At the r2SCAN level, Si at the Σ3 (110) twist grain boundary in bcc W (substituting on the most open W site, one solute atom per 0.85 nm²) (remark: this method missed its lab check) shows an impurity segregation energy with respect to the substitutional position in bulk W (negative = attractive) of 0.09 eV.
At the r2SCAN level, Sn segregated to the coincidence interface between W(001) and TiN(001) (substituting on the most compressed W site, one solute atom per 0.80 nm², matched at 8:9 surface cells, rotated by 45°, TiN strained by -0.2% and -0.2%) (remark: not checked against measurements; an idealized interface, with no sites tried inside the TiN) shows an impurity segregation energy with respect to the substitutional position in bulk W (negative = attractive) of -1.83 eV.